Calculations on a (110) film of Y₅RuCu₄ (about 7 Å thick, with Pd for the outermost Cu) with GGA-PBEsol yield a mean NN distance of 2.862 Å, a separation of the outermost nuclei along the surface normal of 4.959 Å and a first-neighbor distance from a substitutional site to the film's host atoms of 2.801 Å.
Calculations on a (010)-oriented barytocalcite Ba₀.₅Ca₀.₅CO₃ surface (5.2 Å film) with r²SCAN yield a mean NN distance of 1.517 Å, a slab thickness between the outermost nuclei of 5.009 Å and a shortest nearest-neighbor distance of 1.254 Å.
With r²SCAN, we obtain for a (0001)-oriented Mg₃La surface (#194) (10.5 Å film) a mean NN distance of 3.235 Å, a slab thickness between the outermost nuclei of 7.985 Å and a shortest nearest-neighbor distance of 3.171 Å.
With r²SCAN, we obtain for a (112̄0)-oriented ordered Ta₀.₅Nb₀.₅C surface (#160) (4.6 Å film) a mean NN distance of 2.103 Å, a slab thickness between the outermost nuclei of 3.075 Å and a shortest nearest-neighbor distance of 2.075 Å.
With GGA-PBEsol, we obtain for a (001) film of SrPd₄Bi₂ (about 11 Å thick (on the ordered crystal's own axes), with Sn for the outermost Bi) a mean NN distance of 2.774 Å, a separation of the outermost nuclei along the surface normal of 8.894 Å and a first-neighbor distance from a substitutional site to the film's host atoms of 2.641 Å.
Calculations on a (110)-oriented HfNbMn₂ surface (#225) (4.3 Å film) with GGA-PBEsol yield a mean NN distance of 2.474 Å, a slab thickness between the outermost nuclei of 2.712 Å and a shortest nearest-neighbor distance of 2.435 Å.
With r²SCAN, we obtain for a (101̄0)-oriented Sc₃NiAl₅ surface (#189) (5.8 Å film) a mean NN distance of 2.589 Å, a slab thickness between the outermost nuclei of 4.390 Å and a shortest nearest-neighbor distance of 2.515 Å.
Calculations on the (001) surface of Ni2Cu (C2/c) (10.1 Å film) with GGA-PBEsol yield a mean NN distance of 2.431 Å, a slab thickness between the outermost nuclei of 8.193 Å and a shortest nearest-neighbor distance of 2.405 Å.